DFT results

| crystal | space group | system | theory | result |
|---|---|---|---|---|
| InGaPAs | R3m | +0.75% biaxial strain in the (0001) plane | GGA-PBE | calculated smallest direct gap 0.145 eV |
| trigonal Y3ScIn4B4N12 | P3m1 | - | GGA-PBEsol | volume 12.4 Å³/atom |